DFT-PBE run on LaY2Pd (space group Pnma) finished: ΔHf = -0.45 eV per atom
DFT-PBE run on AuPS4 (space group P42/mcm, no. 132) finished: ΔHf = -0.19 eV per atom
DFT-r2SCAN run on AgBAs2S5 (space group P2) finished: ΔHf = -0.16 eV per atom
DFT-r2SCAN run on BaHgPb (space group P-3m1) finished: ΔHf = -0.61 eV per atom
DFT-r2SCAN run on Zr2Mo3Ge4 (space group P21/c), no spin finished: ΔHf = -0.49 eV per atom
DFT-HSE06 run on LiBi2OsO6 (space group R3, no. 146) finished: ΔHf = -1.21 eV per atom
DFT-PBE run on LaCoBN (space group P4/nmm, no. 129) finished: ΔHf = -0.92 eV per atom
r2SCAN+U run on AuMoF8 (space group I-4m2, no. 119) finished: ΔHf = -2.03 eV per atom
r2SCAN+rVV10 run on trirutile Fe2TeO6 finished: ΔHf = -1.49 eV per atom
DFT-PBE run on CaZn2 (space group I41/amd, no. 141) finished: ΔHf = -0.26 eV per atom [measured: CaZn2 (Imma): formation enthalpy -22.5 kcal/mol (298 K)]
DFT-r2SCAN run on Th4CN3 (space group Pm-3m, no. 221) finished: ΔHf = -1.41 eV per atom
DFT-r2SCAN run on Fe4ZrN5 (space group I-4, no. 82) finished: ΔHf = -0.45 eV per atom